C₁₀H₆Br₂CuI₄N₂ (P-1, #2) by optB88-vdW (remark: doubtful: the run may have ended in a false, metastable or unconverged electronic or spin state) → largest local magnetic moment (spin contribution) 0.000 Bohr magnetons
PbMgLa₂O₅ (Immm, #71) by HSE → calculated min. direct gap 3.244 eV